formula & symmetry & case & theory & remark & result & experiment \\
\hline
Y2CuZn4Ga3 & P-4m2 & -1% biaxial strain in the (100) plane & DFT-HSE06 & - & average volume per atom 17.8 Å3/atom & - \\
PbBa$_{2}$S$_{3}$ & P-3m1 & - & DFT-r2SCAN & - & elastic tensor component C$_{33}$ 72.56 GPa; elastic tensor component C$_{44}$ 36.64 GPa; isotropic Poisson ratio (VRH) 0.272; polycrystalline longitudinal sound velocity 4.023 km/s; polycrystalline transverse sound velocity 2.253 km/s; Debye temperature from elastic constants 237.9 K & - \\
Mo4GaTe4Se4 & F-43m & +0.75% biaxial strain in the (001) plane & TM & doubtful: the smearing may have much effect on the result & net magnetic moment μ 0.07 Bohr magnetons per atom & - \\
In$_{3}$Au$_{3}$Ni$_{3}$Cu & P3m1 & - & DFT-r2SCAN & - & enthalpy of formation -0.09 eV atom⁻¹ & - \\
Ag$_{3}$Pt & Pm-3m & - & DFT-r2SCAN & - & unit-cell edge length a 4.055 Å; calculated density 12.91 g/cm3; mean NN distance 2.868 Å; minimum distance from Pt to its nearest neighbors 2.868 Å; maximum first-shell bond length around platinum 2.868 Å & - \\
NiCu10Al3 & P3m1 & at 12 GPa & DFT-PBEsol & - & average volume per atom 11.2 Å3/atom & - \\
Ga$_{5}$CoY & P4/mmm & - & PET-OMat-S (machine-learned potential) & - & enthalpy of formation -0.45 eV atom⁻¹ & - \\
AlAg$_{2}$Ti$_{3}$ & P4/mmm & - & DFT-HSE06 & - & near-Fermi-level density of states (DOS, window half-width ≈ 0.2 eV) 0.860 states/eV per atom; elastic tensor component C$_{11}$ 122.6 GPa; elastic tensor component C$_{12}$ 137.0 GPa; elastic tensor component C$_{13}$ 92.45 GPa; elastic tensor component C$_{33}$ 171.2 GPa; elastic tensor component C$_{44}$ 81.67 GPa & - \\
RhMgBa$_{2}$O$_{6}$ & Fm-3m & - & v2-sregTM & not the ground state & net magnetic moment μ 0.30 Bohr magnetons per atom & - \\
La$_{2}$BaO$_{4}$ & Fd-3m & - & HSE06+BSE & - & n at 589 nm including e–h interaction 2.030 & - \\
hcp In & P63/mmc & - & DFT-PBEsol & - & bulk elastic modulus 44 GPa & In (tetragonal, I4/mmm): bulk modulus = 41.1 GPa (298 K) \\
MnNdOTe$_{2}$ & C2/m & - & PBEsol+DMFT & - & largest long-lived d-shell local moment in the paramagnetic state 4.286 Bohr magnetons; instantaneous d-shell moment (maximum over sites) 4.355 Bohr magnetons & - \\
VTaSSe$_{3}$ & P3m1 & same cell size and shape as TaSnSSe$_{3}$ & rev-vdW-DF2 & - & calculated VBM–CBM gap 0.00 eV & - \\
bismuth trisulfide & Pccn & - & DFT-PBEsol & - & calculated E$_{g}$ (direct) 1.257 eV & Bi2S3 (Pnma): smallest direct gap = 1.7 eV (electrodeposited film) \\
C7H8O2Te & P-1 & - & r2SCAN+D3(BJ) & - & average volume per atom 10.6 Å3/atom & - \\
V$_{2}$TaZrO$_{6}$ & R3 & - & DFT-r2SCAN & doubtful: the average over energy may be far from the value at the Fermi level itself, and can even change the other way & near-Fermi-level density of states (DOS, window half-width ≈ 0.2 eV) 0.220 states/eV per atom & - \\
NiCo$_{5}$ & Cmmm & - & v2-sregTM & - & near-Fermi-level density of states (DOS, window half-width ≈ 0.2 eV) 1.044 states/eV per atom; spin polarization near the Fermi level -73.67 %; max. atomic spin moment m$_{s}$ 1.782 Bohr magnetons & - \\
Cd$_{3}$AsCl$_{3}$ & Pm & - & DFT-PBEsol & without LO-TO splitting & top zone-centre optical mode 248 cm-1 & - \\
W$_{5}$NbTa$_{2}$ & Fmm2 & - & rev-vdW-DF2 & doubtful: it includes the strain energy of another functional's geometry & energy difference ΔE with respect to the I4/mmm ordered configuration 6.306 meV atom⁻¹ & - \\
C$_{5}$Cl$_{8}$F$_{4}$N$_{2}$O & C2/c & - & rVV10 & - & average volume per atom 17.0 Å3/atom & - \\
Ni$_{3}$Fe & I4/mmm & same cell size and shape as FePd$_{3}$ & HSEsol & - & near-Fermi-level density of states (DOS, window half-width ≈ 0.2 eV) 0.341 states/eV per atom; spin polarization near the Fermi level -29.49 %; max. atomic spin moment m$_{s}$ 3.588 Bohr magnetons & unstrained Ni3Fe (Cu3Au type, Pm-3m): ordered moment = 2.99 μB (for Fe, ordered state) \\
Ni$_{7}$Co$_{2}$Mn$_{3}$ & Pmmm & at p = 12 GPa & DFT-r2SCAN & - & net magnetic moment μ 1.49 Bohr magnetons per atom & - \\
Al$_{3}$PAs$_{2}$ & P-3m1 & - & WC & doubtful & near-Fermi-level density of states (DOS, window half-width ≈ 0.2 eV) 0.369 states/eV per atom & - \\
AlCd$_{2}$LiSe$_{4}$ & I-4 & - & DFT-PBEsol & - & static relative permittivity 9.2 & - \\